O6 Pb1 Sn2 (space group No. 8) / WC / electron effective mass: 0.22 m_e